Simulation summary

| Formula | System | Theory | Remark | Infrared intensity (per cell, field normal to the surface) [km/mol] |
|---|---|---|---|---|
| α-cristobalite SiO2(101) with 4.9 single silanols per nm² | band of the Si-O stretch of OH bonded to Si and Sn (one mode per cell) at the reacting site before the step Sn-O-H* + HfCl4 → Sn-O-HfCl3* + HCl (earlier: SnCl4 binds at O-H and loses Cl as HCl, then H2O replaces the grafted group's Cl with OH, releasing HCl (three times)), 1.6 nm² cell | rev-vdW-DF2 | not checked against measurements | 40 |